First-principles data

At the r2SCAN level, orthorhombic AuPdYLa [Amm2, orthorhombic] shows an Im ε_inter at ħω = 3 eV of 7.9 and an Im ε_inter at ħω = 5 eV of 6.1.

According to r2SCAN+U+rVV10, trigonal IrNiCsBr6 [P312, trigonal] has an electron band mass of 20.00 m0.

According to r2SCAN+rVV10, triclinic C21H13CdNO4 [P-1, triclinic] has a nearest-neighbour bond length d(H–C) of 1.08 Å, a nearest-neighbour bond length d(C–O) of 1.26 Å, a nearest-neighbour bond length d(N–C) of 1.32 Å, a closest C–C contact distance of 1.37 Å and a nearest-neighbour bond length d(N–Cd) of 2.28 Å.

At the HSE06 level, triclinic Ti3Mn5Ca3Sr5O24 [P1, triclinic] shows a calculated bandgap energy of 2.07 eV.

At the r2SCAN level, tetragonal Sn6Cu3Y2 [I4mm, tetragonal] shows a width of the photon-energy range with hyperbolic dispersion of 0.00 eV and a mean imaginary part of the interband dielectric function from 800 to 2500 nm of 42.

At the r2SCAN level, orthorhombic LaSbS3 [Pnma, orthorhombic] shows a mean Bader charge on lanthanum atoms of 1.95 e, a mean Bader charge on antimony atoms of 1.25 e and a mean Bader charge on sulfur atoms of -1.07 e.

According to r2SCAN+rVV10, monoclinic URb3Se4 [P2/c, monoclinic] has a U spin moment magnitude (with SOC) of 1.21 μ_B.

According to r2SCAN+rVV10, La2LuSe3 [P-3m1] has a bulk resistivity times mean free path along the axis where the product is largest of 15.1 ×10⁻¹⁶ Ω m².